Calculated properties

clean p(2×2)-reconstructed Si0.5Ge0.5(100) surface with asymmetric dimers, surface Ge atom (bonded to Si and 2 Ge, and to Si of the adsorbate; 0.3 Å below the adsorbate-free surface's top heavy atom) beside reacted SiMe3Cl (split into C3H9Si (on Ge) and Cl (on Si)), coverage 0.82 per nm² by PBEsol ΔSCF on r2SCAN+rVV10 geometries (remark: its lab check passed, but had no case like this; one random arrangement of the alloy; a 3p hole stands in for the 3d one; other products may be lower) => Ge 3d5/2 core-electron binding energy (CEBE) from the adsorbate-free substrate's vacuum level on a scale anchored to one measured line 33.87 eV, Ge 3d5/2 core-level shift with respect to the substrate line -0.06 eV
clean Ge(100)-p(2×2) with buckled dimers, surface Ge atom (bonded to 3 Ge, and to O of the adsorbate; 0.6 Å below the adsorbate-free surface's top heavy atom) beside intact adsorbed iPrOH, coverage 0.78 per nm² by r2SCAN ΔSCF on r2SCAN+rVV10 geometries (remark: a 3p hole stands in for the 3d one) => Ge 3d5/2 core-electron binding energy (CEBE) from the adsorbate-free substrate's vacuum level on a scale anchored to one measured line 34.27 eV, Ge 3d5/2 core-level shift with respect to the substrate line 0.47 eV, initial-state part of BE(Ge 3d5/2) − BE(substrate Ge 3d5/2) 0.37 eV, Ge 3d5/2 final-state shift vs. the substrate line 0.10 eV